[RPBE on r2SCAN geometries] molybdenum disilicide (I4/mmm), solute Ge atoms, chemical potentials bounded by the elemental phases or spontaneous vacancy formation, competing compounds not considered (remark: the same calculation in r2SCAN missed its lab check; may not be converged with the cell's size; this route is in doubt): equilibrium activation energy of diffusion by Si vacancies, from its most stable site (Mo-rich) = 1.92 eV, equilibrium activation energy of diffusion by Si vacancies, from its most stable site (Si-rich) = 2.61 eV
[optB86b-vdW on r2SCAN geometries] tungsten disilicide (I4/mmm), solute La atoms, chemical potentials bounded by the elemental phases or spontaneous vacancy formation, competing compounds not considered (remark: the same calculation in r2SCAN missed its lab check; may not be converged with the cell's size; this route is in doubt): equilibrium activation energy of diffusion by Si vacancies, from its most stable site (W-rich) = 1.03 eV, equilibrium activation energy of diffusion by Si vacancies, from its most stable site (Si-rich) = 2.11 eV
[r2SCAN meta-GGA] tantalum disilicide (P6222), solute Co atoms, chemical potentials bounded by the elemental phases or spontaneous vacancy formation, competing compounds not considered (remark: this method missed its lab check): equilibrium activation energy of diffusion by Si vacancies, from its most stable site (Ta-rich) = 2.07 eV, equilibrium activation energy of diffusion by Si vacancies, from its most stable site (Si-rich) = 2.80 eV
[RPBE on r2SCAN geometries] titanium disilicide (Fddd), solute In atoms, chemical potentials bounded by the elemental phases or spontaneous vacancy formation, competing compounds not considered (remark: the same calculation in r2SCAN missed its lab check): equilibrium activation energy of diffusion by Si vacancies, from its most stable site (Ti-rich) = 2.03 eV, equilibrium activation energy of diffusion by Si vacancies, from its most stable site (Si-rich) = 2.81 eV
[PBEsol on r2SCAN geometries] cobalt disilicide (Fm-3m), solute Li atoms, chemical potentials bounded by the elemental phases or spontaneous vacancy formation, competing compounds not considered (remark: the same calculation in r2SCAN missed its lab check; this route is in doubt): equilibrium activation energy of diffusion by Si vacancies, from its most stable site (Co-rich) = 4.24 eV, equilibrium activation energy of diffusion by Si vacancies, from its most stable site (Si-rich) = 5.97 eV
[PBEsol on r2SCAN geometries] nickel monosilicide (Pnma), solute Pd atoms, chemical potentials bounded by the elemental phases or spontaneous vacancy formation, competing compounds not considered (remark: the same calculation in r2SCAN missed its lab check; may not be converged with the cell's size; this route is in doubt): equilibrium activation energy of diffusion by Si vacancies, from its most stable site (Ni-rich) = 2.17 eV, equilibrium activation energy of diffusion by Si vacancies, from its most stable site (Si-rich) = 5.71 eV